r2SCAN predicts that Hf6Zr2N (space group Fm-3m, cubic) has a lattice constant a of 9.009 angstrom, a mass density of 11.51 g/cc, an average nearest-neighbour interatomic distance of 2.461 angstrom and a closest atom–atom distance of 2.254 angstrom.

r2SCAN+D3(BJ) predicts that the (11-20) surface of FrYO2 (space group P63/mmc) (3.5 Å film) has an ionization energy of 4.0 eV.

PBEsol gives a Mn2AlSi(110) slab (space group P4/mmm, tetragonal) (8.1 Å film) a surface energy per unit area of 1.9 J m⁻².

r2SCAN+SOC gives lanthanum on the barium site in BaCa2Au2 (space group Cmc21, orthorhombic) (1 in 6) a N(E) within ~0.4 eV of EF of 0.681 states/eV per atom.

HISS predicts that the (101) surface of AuGaSe2 (space group I-42m) (15.4 Å film) has a calculated E_gap of 2.6 eV.

HSE06 gives a Mg2Ir3Sb(10-10) slab (space group P-3m1, trigonal) (11.5 Å film) a calculated E_gap of 0.0 eV.

r2SCANh gives PbZrO3 (space group R-3, rhombohedral) a calculated E_gap of 3.9 eV.

PET-MAD-S 1.6 (machine-learned potential) predicts that tin on the indium site (12-fold site) in ScPdIn2 (space group C2/m, monoclinic) (1 in 16) has a ΔE_sub of 0.1 eV.

HSE06 predicts that hafnium on the yttrium site (next to 4 Al and 4 Zn) in Y4ZnAl3 (space group P4/mmm, tetragonal) (12.5% Hf) has a N(E) within ~0.4 eV of EF of 0.360 states/eV per atom.

PET-MAD-S 1.6 (machine-learned potential) gives Mg8Au3Sn2 (space group Cmmm, orthorhombic) an atomic volume of 22 Å^3/atom.

r2SCAN predicts that silicon on the aluminum site (13-fold site) in phi-Mn3Al10 (1 in 20) has a N(E) within ~0.4 eV of EF of 0.387 states/eV per atom, a spin polarisation in the vicinity of the Fermi level of -12.23 %, a net μ_spin per cell of 10.93 μ_B and a maximum spin magnetic moment on a single atom of 2.120 μ_B.

r2SCAN gives a (110) thin film of Mg2Cr2O7 (about 15 Å thick (on the ordered crystal's own axes)) an electron affinity (EA) of 4.7 eV.

PBEsol predicts that a neutral nickel antisite on the platinum site (next to 1 Ge, 4 Ni, 4 Pt and 4 Si) in ordered PtNiGe0.5Si0.5 (space group P4mm, tetragonal) (24-atom cell, from the pure elements) has a defect formation energy of 0.5 eV.

LDA predicts that chlorine on the tellurium site (site 2 of 2) in Sn2AsTe (space group P-3m1, trigonal) (1 in 9) has a N(E) within ~0.4 eV of EF of 0.430 states/eV per atom.

r2SCAN predicts that magnesium on the calcium site in SrCa2Pt9 (space group C2/m, monoclinic) (1 in 6) has a lattice constant a of 9.367 angstrom, a unit-cell edge length b of 5.407 angstrom, a c-axis lattice parameter of 9.304 angstrom, a ⟨dNN⟩ (dopant site, 16-fold coordination) of 3.198 angstrom and an atomic volume change ΔΩ/Ω0 of -0.664 %.

r2SCAN predicts that a neutral Zr-on-Pd antisite in ZrCo4Pd (space group F-43m) (24-atom cell, from the pure elements) has a defect formation energy of -0.7 eV.

MACE-MPA-0 (machine-learned potential) gives Pt substituting for Y in YB6 (space group Pm-3m) (1 in 4) a ΔE_sub of 4.9 eV.

PBEsol predicts that copper at a substitutional site in gray antimony (Sb) (1 in 32) has a lattice constant a of 4.262 angstrom, a c-axis lattice parameter of 11.06 angstrom, a ⟨dNN⟩ (dopant site, 6-fold coordination) of 2.826 angstrom and an atomic volume change ΔΩ/Ω0 of -2.602 %.

PBEsol predicts that a neutral vacant niobium site in Ti2NbPd9 (space group P4/mmm, tetragonal) (48-atom cell) (remark: doubtful) has a N(E) within ~0.4 eV of EF of 0.602 states/eV per atom.

r2SCAN predicts that a neutral Ga vacancy (10-fold site) in SrAg3Ga9 (space group P-1) (26-atom cell) has a N(E) within ~0.4 eV of EF of 0.308 states/eV per atom.

r2SCAN predicts that the neutral nitrogen interstitial in WGeAs (space group C2/m, monoclinic) (36-atom cell, from the pure elements) has a defect formation energy of 1.5 eV.

PBEsol predicts that nickel on the silicon site in Mg2SiO4 (space group P-3m1, trigonal) (1 in 6) has a calculated largest energy gap near the Fermi level of 2.897 eV and a calculated energy of the lowest unoccupied state relative to the highest occupied state of 0.000 eV. In experiments on undoped Mg2SiO4 (forsterite, Pnma), the optical gap is 7.5 eV (single crystal, onset of absorption, possibly excitonic, band gap may be higher, optical transmission).

HSE06 gives a MnCoGe(10-10) slab (space group P63/mmc, hexagonal) (10.4 Å film) a magnetization M of 1.6 μB/atom.

PBEsol predicts that a LaIn3Bi2(001) slab (space group C2/c, monoclinic) (13.8 Å film) has a work function Φ of 4.0 eV.

HSE06 predicts that LaSc2Rh9 (space group C2/m) has a calculated E_gap of 0.0 eV.

HLE16 predicts that Sb substituting for Te (next to 3 Cd and 1 Zn) in Cd4ZnTe5 (space group I-4) (1 in 15) has a calculated largest energy gap near the Fermi level of 1.469 eV and a calculated energy of the lowest unoccupied state relative to the highest occupied state of 0.000 eV. Experiment gives Cd0.8Zn0.2Te (alloy, F-43m) an optical gap of 1.57 eV (300 K, transmission cut-on energy, optical transmission).

v2-sregTM gives boron on the oxygen site (4-fold site) in Pb3O4 (space group Pbam, orthorhombic) (1 in 16) a calculated energy of the lowest unoccupied state relative to the highest occupied state of 0.135 eV.

PET-OMat-S (machine-learned potential) gives Ru substituting for Cu in 3R β-CuCNS (space group R3m) (1 in 8) a ΔE_sub of 2.5 eV.

PBEsol gives yttrium on the platinum site in Cr3Si-type Nb3Pt (1 in 8) a ΔE_sub of 3.6 eV.

r2SCAN predicts that Ta4CS5 (space group C2/m, monoclinic) has an atomic volume of 17 Å^3/atom.

r2SCAN gives a Hf2Al(100) slab (space group I4/mcm, tetragonal) (10.1 Å film) a N(E) within ~0.2 eV of EF of 0.761 states/eV per atom.

HSEsol gives ruthenium on the rhodium site in NbRhNi2 (space group Pmmn, orthorhombic) (1 in 8) a N(E) within ~0.4 eV of EF of 0.323 states/eV per atom.